Calculated properties

r2SCAN-L run on NbSnS3Se (space group P3m1, No. 156), N replacing S (site 6 of 6), substituted fraction x = 1/18 finished: density of electronic states g(E) within roughly 0.4 eV on either side of the Fermi level = 0.351 states/eV per atom
DFT-PBEsol run on YHfNi2Al4 (010) (space group Amm2, No. 38), 4.1 Å thick layer finished: density of electronic states g(E) within roughly 0.2 eV on either side of the Fermi level = 0.851 states/eV per atom
hybrid DFT (HSE06) run on PtCu4 (space group I4/mmm, No. 139) finished: calculated electronic band gap = 0.00 eV
HSE12s run on MnAu2Al (space group P4/mmm), neutral Au vacancy, 32-atom cell (remark: not the ground state) finished: density of electronic states g(E) within roughly 0.4 eV on either side of the Fermi level = 0.282 states/eV per atom, electron spin polarization in an energy window around E_F = -16.37 %, total spin magnetic moment of the cell = 36.08 Bohr magnetons, largest atomic spin magnetic moment = 4.578 Bohr magnetons
optB88-vdW run on HfTi5In6 (001) (space group Immm, No. 71), 6.3 Å thick layer finished: density of electronic states g(E) within roughly 0.2 eV on either side of the Fermi level = 1.419 states/eV per atom
PET-OMat-S (machine-learned potential) run on Rb3K2CuAs2 (space group R-3m, No. 166) finished: volume = 34.1 Å3/atom
DFT-PBEsol run on Hf2ZnC (space group R-3m), neutral Zn vacancy, 28-atom cell finished: density of electronic states g(E) within roughly 0.4 eV on either side of the Fermi level = 0.427 states/eV per atom
DFT-PBEsol run on Cu2SnTe3 (space group Imm2, No. 44), Hg replacing Cu, substituted fraction x = 1/10 (remark: doubtful: it relaxed to a cell whose proportions differ from the given one's by over 8%) finished: substitution energy E_sub = 0.26 eV
hybrid DFT (HSE06) run on Pd2AgCu3, (101)-oriented film, ~8 Å thick ({310} of the parent cubic lattice), outermost Cu replaced by Li finished: density of electronic states g(E) within roughly 0.2 eV on either side of the Fermi level = 0.222 states/eV per atom
WC run on LaZn2In (space group Pmma, No. 51) finished: density of electronic states g(E) within roughly 0.4 eV on either side of the Fermi level = 0.488 states/eV per atom
hybrid DFT (HSE06) run on hexagonal Ni3N, Co replacing Ni, substituted fraction x = 1/18 finished: density of electronic states g(E) within roughly 0.4 eV on either side of the Fermi level = 0.403 states/eV per atom
DFT (r2SCAN) run on HfTi2TaN4 (space group P3m1, No. 156), Nb replacing Ta (site 2 of 2), 25% Nb doping finished: density of electronic states g(E) within roughly 0.4 eV on either side of the Fermi level = 0.363 states/eV per atom
WC run on La2Ir2Al3 (space group C2/m, No. 12) finished: density of electronic states g(E) within roughly 0.4 eV on either side of the Fermi level = 0.628 states/eV per atom
SevenNet-l3i5+D3(BJ) (machine-learned potential) run on Na2Li2HfO4 (space group C2/m, No. 12), neutral O vacancy (4-fold site), 27 atoms per supercell, pure elements as reference finished: defect formation enthalpy ΔH_f = 6.83 eV
HSE12 run on CaCl2-type PtO2 (110), 9.5 Å thick layer (remark: doubtful: it includes the strain energy of another functional's geometry) finished: surface formation energy = 1.93 J/m2
DFT (r2SCAN) run on BaSrCu2O3 (space group P-1, No. 2) finished: energy relative to the composition-weighted average of Ba2Cu2O3 and Sr2Cu2O3 in their C2/m forms = 10.97 meV atom⁻¹
DFT (r2SCAN) run on Rh3Al4 (0001) (space group R-3m, No. 166), 20.2 Å thick layer finished: surface formation energy = 1.62 J/m2
hybrid DFT (HSE06) run on YZr5Ti6Ir6 (space group P-1, No. 2), long dopant–dopant distance finished: density of electronic states g(E) within roughly 0.4 eV on either side of the Fermi level = 0.571 states/eV per atom
DFT (r2SCAN) run on Sr3Pd6Sn3AsP2 (space group Fmm2, No. 42) finished: density of electronic states g(E) within roughly 0.4 eV on either side of the Fermi level = 0.423 states/eV per atom, energy relative to the composition-weighted average of SrPd2SnP and SrPd2SnAs in their I4mm forms = -5.313 meV atom⁻¹
HSEsol+SOC run on CaTi2Ir2 (100) (space group I4/mmm, No. 139), 4.2 Å thick layer (remark: doubtful: it includes the strain energy of another functional's geometry) finished: surface formation energy = 1.75 J/m2
r2SCAN+D3(BJ)-ATM run on Sr2MgZn (space group Fm-3m), (110) surface, 5.6 Å film finished: calculated electronic band gap = 0.00 eV
hybrid DFT (HSE06) run on NaAg2Bi3ZrS8 (space group C2/m, No. 12) finished: CBM effective mass = 0.25 mₑ
DFT (r2SCAN) run on CsGaBr4 (space group Pnma, No. 62) finished: volume = 39.0 Å3/atom
DFT-PBEsol run on Zr4PtCu (space group P4/mmm, No. 123), Al replacing Pt, substituted fraction x = 1/4 finished: density of electronic states g(E) within roughly 0.4 eV on either side of the Fermi level = 0.788 states/eV per atom
PET-OMat-S (machine-learned potential) run on Hf3MoC2Si2 (space group P3m1, No. 156), neutral Si vacancy (next to 3 Hf and 3 Mo), 32 atoms per supercell, pure elements as reference finished: defect formation enthalpy ΔH_f = 1.86 eV
hybrid DFT (HSE06) run on ZnVO3 (010) (space group Cmcm, No. 63), 10.2 Å thick layer finished: electron affinity = 3.85 eV
hybrid DFT (HSE06) run on Ta4W2Mo3 (space group P-3m1) finished: calculated electronic band gap = 0.00 eV
hybrid DFT (HSE06) run on BaCuBSe3 (space group C2/m), (001) surface, 7.1 Å film finished: average distance from each atom to its closest neighbor = 2.222 Å, separation of the film's two opposite outermost atomic planes = 4.526 Å, min. internuclear distance = 1.944 Å
r2SCAN+rVV10 run on HfSTe (space group P2/m, No. 10), 2D slab, 1L finished: E_f = -1.33 eV atom⁻¹
DFT (r2SCAN) run on ordered In0.8Ga0.2As0.8Sb0.2 (space group Cm, No. 8) finished: volume = 28.5 Å3/atom
hybrid DFT (HSE06) run on RhPtGa4 (space group P4/mmm, No. 123), Zn replacing Ga, substituted fraction x = 1/16 finished: substitution energy E_sub = 0.35 eV
hybrid DFT (HSE06) run on Ca2AgAl7 (space group C222), Cd substituting for Al (site 4 of 5), 1 in 21 finished: substitution energy E_sub = 0.14 eV